Calculations on a neutral molybdenum antisite on the vanadium site in VMo2 (Cmcm, orthorhombic) (36-atom supercell, Mo-rich conditions) with MACE-MPA-0 (machine-learned potential) yield an E_form of -0.1 eV.

With PBEsol+DMFT, we obtain for FePt4Pd4 (I4/mmm, tetragonal) a largest screened d-shell local moment in the paramagnetic phase of 2.964 μB and a largest instantaneous d-shell magnetic moment of 3.094 μB.

With DFT (r2SCAN), we obtain for cesium at the barium position (8-fold site) in Ba3SiO5 (tribarium silicate) (I4/mcm, tetragonal) (on 1 of 12 sublattice sites) a net spin magnetic moment per cell of 1 μB and a largest single-site spin moment (m_max) of 0.359 μB.

Calculations on Na substituting for In in PdIn (Pm-3m) (1 in 16) with DFT (PBEsol) yield an electronic density of states near the Fermi level (within about 0.4 eV) of 0.357 states/eV per atom.